[MS2] SnIF [P4/nmm]: formation energy = -1.34 eV/atom
[r2SCAN+rVV10] ScZr2Te2 [I4mm]: formation energy = -0.89 eV/atom